First-principles data

Crystal	System	Method	Remark	Initial-state Ga 1s core-level shift (CLS) from the mean Ga binding energy in the defect-free film [eV]	Initial-state ΔBE(Ga 1s) vs. the same atom without the defect [eV]
amorphous InGaZnO4	Ga atom (with a share of the trapped electrons; neighbours O at 1.88, 1.89 and 1.90 Å; nearest metal Ga at 2.60 Å; 1.56 Å from the defect) at an O vacancy (charge 0; the missing O was bonded to 2 Ga and 1 Zn; nearest metals Ga at 1.6 Å, Ga at 1.6 Å, Zn at 2.0 Å, Zn at 3.8 Å and In at 3.8 Å)	r2SCAN	not checked against measurements; a learned potential made the glass; with the core hole its sign may differ	0.52	0.42
Ga2O3 in the amorphous phase	Ga atom (with a share of the trapped electrons; neighbours O at 1.88, 1.91 and 1.95 Å; nearest metal Ga at 2.44 Å; 3.81 Å from the defect) at interstitial H (charge -1; as a hydroxyl; nearest metals Ga at 2.4 Å, Ga at 2.5 Å, Ga at 2.5 Å, Ga at 2.6 Å and Ga at 2.7 Å)	r2SCAN	not checked against measurements; a learned potential made the glass; metals trap two of the electrons, and in HSE06 such forms are almost never as stable as charge +1; includes a lasting rearrangement of the glass; without the cell's charged background, about 0.2 eV higher per unit of positive charge; with the core hole its sign may differ	0.05	-0.21